Simulation summary

Task: estimate the PBEsol result for Ag2HgBr2I2 [P1] (remark: doubtful).
Answer: one-third of the trace of the high-frequency dielectric tensor 5.501 and static refractive index n(0) averaged over directions 2.345

Task: estimate the PBEsol result for Li2PdSe2 [Cmc21] (remark: doubtful).
Answer: one-third of the trace of the high-frequency dielectric tensor 12.61 and static refractive index n(0) averaged over directions 3.551

Q: What does HLE16 give for ordered AlSe0.5S0.5 [P2/m]?
A: The one-third of the trace of the high-frequency dielectric tensor is 5.087 and the static refractive index n(0) averaged over directions is 2.255.

Q: What does PBEsol give for SrAg2Te2 [P-3m1] (remark: doubtful)?
A: The one-third of the trace of the high-frequency dielectric tensor is 9.733 and the static refractive index n(0) averaged over directions is 3.120.

Task: estimate the PBEsol result for HgGa2S2Se2 [P1] (remark: doubtful).
Answer: one-third of the trace of the high-frequency dielectric tensor 7.914 and static refractive index n(0) averaged over directions 2.813

Task: estimate the PBEsol result for Pb2Hg2ZnTe5 [I-4m2] (remark: doubtful).
Answer: one-third of the trace of the high-frequency dielectric tensor 12.94 and static refractive index n(0) averaged over directions 3.597

Q: What does PBEsol give for Tl3AsSe3 [R3m] (+1.5% uniaxial strain along [1-100]) (remark: doubtful)?
A: The one-third of the trace of the high-frequency dielectric tensor is 14.50 and the static refractive index n(0) averaged over directions is 3.808.
As measured, unstrained Tl3AsSe3 (R3m) has a refractive index of 3.15 (single crystal, at 3390 nm, light polarised perpendicular to [100]).

Task: estimate the PBEsol result for Pb4CdS5 [I4] (remark: doubtful).
Answer: one-third of the trace of the high-frequency dielectric tensor 15.53 and static refractive index n(0) averaged over directions 3.941

Q: What does PBEsol give for CdCu2I4 [I-42m] (remark: doubtful)?
A: The one-third of the trace of the high-frequency dielectric tensor is 5.893 and the static refractive index n(0) averaged over directions is 2.428.

Task: estimate the AK13 result for AlGeTe3 [P-31m].
Answer: one-third of the trace of the high-frequency dielectric tensor 8.967 and static refractive index n(0) averaged over directions 2.994

Task: estimate the PBEsol result for Cu2Mo2O7 [P-1] (remark: doubtful).
Answer: one-third of the trace of the high-frequency dielectric tensor 11.97 and static refractive index n(0) averaged over directions 3.461

Q: What does PBEsol give for CuAu-ordered In0.5Ga0.5P (+2.4% biaxial strain in the (001) plane, other dimensions held) (remark: doubtful)?
A: The one-third of the trace of the high-frequency dielectric tensor is 12.53 and the static refractive index n(0) averaged over directions is 3.540.

Q: What does PBEsol give for zincblende MgTe (+1% biaxial strain in the (110) plane, other dimensions held)?
A: The one-third of the trace of the high-frequency dielectric tensor is 5.582 and the static refractive index n(0) averaged over directions is 2.362.

Task: estimate the EV93 result for CsIF [I4/mmm].
Answer: one-third of the trace of the high-frequency dielectric tensor 2.975 and static refractive index n(0) averaged over directions 1.725

Q: What does PBEsol give for Na4HgP2 [R-3m] (+0.75% uniaxial strain along [0001]) (remark: doubtful)?
A: The one-third of the trace of the high-frequency dielectric tensor is 6.077 and the static refractive index n(0) averaged over directions is 2.465.

Task: estimate the PBEsol result for BaAlGeH [P3m1] (+1.5% uniaxial strain along [0001], other dimensions held) (remark: doubtful).
Answer: one-third of the trace of the high-frequency dielectric tensor 15.17 and static refractive index n(0) averaged over directions 3.895

Task: estimate the PBEsol result for Mg4CdHgS6 [P2/m] (remark: doubtful).
Answer: one-third of the trace of the high-frequency dielectric tensor 7.229 and static refractive index n(0) averaged over directions 2.689

Q: What does PBEsol give for MgCd3Zn2Se6 [P3m1] (remark: doubtful)?
A: The one-third of the trace of the high-frequency dielectric tensor is 7.210 and the static refractive index n(0) averaged over directions is 2.685.

Q: What does PBEsol give for Sr2PbO4 [Cmce]?
A: The one-third of the trace of the high-frequency dielectric tensor is 4.734 and the static refractive index n(0) averaged over directions is 2.176.

Q: What does r2SCAN give for Cs2SnF6 [Fm-3m]?
A: The one-third of the trace of the high-frequency dielectric tensor is 2.037, the static refractive index n(0) averaged over directions is 1.427 and the optical birefringence (extraordinary minus ordinary) is 0.000.

Task: estimate the PBEsol result for Mg3Pb3Se5Te [P3m1] (remark: doubtful).
Answer: one-third of the trace of the high-frequency dielectric tensor 7.437 and static refractive index n(0) averaged over directions 2.727

Q: What does PBEsol give for Ca4AsSe2Cl [I4/mmm] (remark: doubtful)?
A: The one-third of the trace of the high-frequency dielectric tensor is 6.286 and the static refractive index n(0) averaged over directions is 2.507.

Q: What does HLE16 give for BaZn2O3 [Immm]?
A: The one-third of the trace of the high-frequency dielectric tensor is 3.763 and the static refractive index n(0) averaged over directions is 1.940.

Task: estimate the PBEsol result for LiBiO3 [R3c] (on the lattice of LiNbO3) (remark: doubtful).
Answer: one-third of the trace of the high-frequency dielectric tensor 6.346 and static refractive index n(0) averaged over directions 2.519

Task: estimate the PBEsol result for CuAu-ordered GaP0.5As0.5 [P-4m2] (+1% biaxial strain in the (001) plane) (remark: doubtful: the k-mesh, or the interpolation on it, may be too coarse).
Answer: one-third of the trace of the high-frequency dielectric tensor 12.47

Task: estimate the PBEsol result for CsSiN [P4/nmm].
Answer: one-third of the trace of the high-frequency dielectric tensor 3.750, static refractive index n(0) averaged over directions 1.936 and optical birefringence (extraordinary minus ordinary) 0.072

Q: What does PBEsol give for ordered HfGe0.5Si0.5O4 [P-4m2] (+1.5% biaxial strain in the (001) plane)?
A: The one-third of the trace of the high-frequency dielectric tensor is 4.065, the static refractive index n(0) averaged over directions is 2.016 and the optical birefringence (extraordinary minus ordinary) is 0.019.

Q: What does PBEsol give for ScAu3O6 [P-1] (remark: doubtful)?
A: The one-third of the trace of the high-frequency dielectric tensor is 7.260 and the static refractive index n(0) averaged over directions is 2.694.

Task: estimate the r2SCAN result for K7In5Sb4O16 [P2] (remark: doubtful).
Answer: one-third of the trace of the high-frequency dielectric tensor 5.359 and static refractive index n(0) averaged over directions 2.315

Task: estimate the LDA result for RbScO2 [R-3m].
Answer: one-third of the trace of the high-frequency dielectric tensor 4.107, static refractive index n(0) averaged over directions 2.026 and optical birefringence (extraordinary minus ordinary) -0.139

Task: estimate the r2SCAN+D3(BJ)-ATM result for InGa3Al2N6 [C222] (-3% biaxial strain in the (001) plane).
Answer: one-third of the trace of the high-frequency dielectric tensor 5.218 and static refractive index n(0) averaged over directions 2.284

Q: What does N12 give for ZnInPSe [R3m] (remark: doubtful)?
A: The one-third of the trace of the high-frequency dielectric tensor is 8.502 and the static refractive index n(0) averaged over directions is 2.916.